First-principles data

Ru(CH2CHCH2)(cod) adsorbed on Ru(0001), cod: 1,5-cyclooctadiene by rev-vdW-DF2 -> shortest Ru-Ru bond length at the adsorbate/surface interface 2.51 angstrom, shortest interfacial C–Ru bond, adsorbate C to surface Ru 2.14 angstrom, shortest interfacial H–Ru bond, adsorbate H to surface Ru 2.01 angstrom, maximum C–C bond distance in the adsorbate 1.54 angstrom, d$_{max}$(Ru-C) within the adsorbate 2.50 angstrom, length of the Ru–H bond in the adsorbed state 1.89 angstrom